| compound | space group | functional | remark | result | lab value |
|---|---|---|---|---|---|
| Cs3Pd2 | #148 | r²SCAN | - | highest magnetic moment on any atom 0.07 μ_B; μ_0M_s 0.00 T; energy advantage of parallel spin alignment over the best alternative arrangement -7 meV per magnetic atom | - |
| Co2ZrGe | Fm-3m | r²SCAN | - | highest magnetic moment on any atom 1.21 μ_B; μ_0M_s 0.42 T; absolute DOS spin polarization at EF 100 %; energy advantage of parallel spin alignment over the best alternative arrangement 140 meV per magnetic atom | - |
| Cu8Ni4Fe3AlS16 | P-4 | r²SCAN | the magnetic order is undecided | highest magnetic moment on any atom 3.33 μ_B; energy advantage of parallel spin alignment over the best alternative arrangement -3 meV per magnetic atom | - |
| TiS | R3m | r2SCAN+rVV10 | the magnetic order is undecided | highest magnetic moment on any atom 0.50 μ_B; μ_0M_s 0.00 T; absolute DOS spin polarization at EF 0.00 %; energy advantage of parallel spin alignment over the best alternative arrangement -2 meV per magnetic atom | - |
| Co9Ge4B2 | #121 | r²SCAN | - | highest magnetic moment on any atom 0.94 μ_B; μ_0M_s 0.50 T; absolute DOS spin polarization at EF 14 %; energy advantage of parallel spin alignment over the best alternative arrangement 20 meV per magnetic atom | - |
| CuZn37PtInTe40 | Pm | r2SCAN+rVV10 | - | highest magnetic moment on any atom 0.56 μ_B; μ_0M_s 0.00 T; energy advantage of parallel spin alignment over the best alternative arrangement -33.4 meV per magnetic atom | - |
| CoRh2Zn | P4/mmm | r²SCAN | - | highest magnetic moment on any atom 2.40 μ_B; μ_0M_s 0.82 T; absolute DOS spin polarization at EF 57 %; energy advantage of parallel spin alignment over the best alternative arrangement 175 meV per magnetic atom | - |
| MnNi2ZnN | #123 | r²SCAN | - | highest magnetic moment on any atom 3.02 μ_B; μ_0M_s 0.00 T; absolute DOS spin polarization at EF 0.00 %; energy advantage of parallel spin alignment over the best alternative arrangement -68 meV per magnetic atom | - |
| Li3Fe3Ga2Se8 | #81 | r²SCAN | the magnetic order is undecided | highest magnetic moment on any atom 3.50 μ_B; μ_0M_s 0.16 T; absolute DOS spin polarization at EF 93 %; energy advantage of parallel spin alignment over the best alternative arrangement -101 meV per magnetic atom | - |
| MgFe5O9 | P-1 | r2SCAN+U | the magnetic order is undecided | highest magnetic moment on any atom 3.88 μ_B; μ_0M_s 0.31 T; energy advantage of parallel spin alignment over the best alternative arrangement -177 meV per magnetic atom | - |
| Mg4VO5 | #87 | HSE06 | - | highest magnetic moment on any atom 2.20 μ_B; μ_0M_s 0.00 T; energy advantage of parallel spin alignment over the best alternative arrangement -41 meV per magnetic atom | - |
| CuTi3S6 | #160 | r²SCAN | the magnetic order is undecided | highest magnetic moment on any atom 0.72 μ_B; μ_0M_s 0.06 T; absolute DOS spin polarization at EF 68 %; energy advantage of parallel spin alignment over the best alternative arrangement 0.0 meV per magnetic atom | - |
| Mg21V2O24 | P2/m | r2SCAN+U | - | highest magnetic moment on any atom 1.53 μ_B; μ_0M_s 0.00 T; energy advantage of parallel spin alignment over the best alternative arrangement -38 meV per magnetic atom | - |
| Fe2Au | #129 | r²SCAN | - | highest magnetic moment on any atom 3.13 μ_B; μ_0M_s 1.62 T; absolute DOS spin polarization at EF 51 %; energy advantage of parallel spin alignment over the best alternative arrangement 8 meV per magnetic atom | - |
| Sm5ZrN6 | #194 | r²SCAN | 4f moments left out; the magnetic order is undecided | highest magnetic moment on any atom 0.17 μ_B; μ_0M_s 0.03 T; absolute DOS spin polarization at EF 7 %; energy advantage of parallel spin alignment over the best alternative arrangement 0.0 meV per magnetic atom | - |
| BaLaCuTiO6 | P4/mmm | r²SCAN | - | highest magnetic moment on any atom 0.58 μ_B; μ_0M_s 0.00 T; absolute DOS spin polarization at EF 0.00 %; energy advantage of parallel spin alignment over the best alternative arrangement -26 meV per magnetic atom | - |
| ZnAlCrO4 | #91 | r²SCAN | - | highest magnetic moment on any atom 2.41 μ_B; μ_0M_s 0.00 T; energy advantage of parallel spin alignment over the best alternative arrangement -24 meV per magnetic atom | - |
| orthorhombic MnGeN2 | - | HSE06 | - | highest magnetic moment on any atom 4.01 μ_B; μ_0M_s 0.00 T; energy advantage of parallel spin alignment over the best alternative arrangement -163 meV per magnetic atom | ordered moment = 3.5 μB (for Mn, 298 K) |
| Mn2AuTe6 | #61 | r²SCAN | - | highest magnetic moment on any atom 4.30 μ_B; μ_0M_s 0.00 T; absolute DOS spin polarization at EF 0.00 %; energy advantage of parallel spin alignment over the best alternative arrangement -47 meV per magnetic atom | - |
| Na5Ca7Co4N12 | #6 | r²SCAN | the magnetic order is undecided | highest magnetic moment on any atom 1.67 μ_B; μ_0M_s 0.03 T; energy advantage of parallel spin alignment over the best alternative arrangement -22 meV per magnetic atom | - |
| NpB6O12 | R-3 | r²SCAN | the magnetic order is undecided | highest magnetic moment on any atom 1.01 μ_B; μ_0M_s 0.05 T; energy advantage of parallel spin alignment over the best alternative arrangement 0.0 meV per magnetic atom | - |
| Cu3Ta2O8 | #2 | PBEsol | the magnetic order is undecided | highest magnetic moment on any atom 0.57 μ_B; μ_0M_s 0.08 T; energy advantage of parallel spin alignment over the best alternative arrangement -22 meV per magnetic atom | - |
| Ba7NiIr8F48 | P1 | r²SCAN | the magnetic order is undecided | highest magnetic moment on any atom 1.68 μ_B; μ_0M_s 0.13 T; energy advantage of parallel spin alignment over the best alternative arrangement 0.0 meV per magnetic atom | - |
| GdSb17As6S36 | P1 | r2SCAN+rVV10 | the magnetic order is undecided | highest magnetic moment on any atom 6.98 μ_B; μ_0M_s 0.06 T; energy advantage of parallel spin alignment over the best alternative arrangement 0.0 meV per magnetic atom | - |